Crystal; Case; Theory; Rise of the Ta (at 185.53 fs) [Å]; Rise of the Ta (at 233.53 fs) [Å]; Rise of the Ta (at 293.53 fs) [Å]
bare Ta(100); recoil ejection of Ta from the surface, kick along the outward normal to the Ta atom, which has 9 Ta-Ta bonds to the surface and is outermost, 0.87 nm² cell at 0 K, one trajectory after a recoil of 9.841 eV; r2SCAN molecular dynamics; 3.55; 4.01; 4.53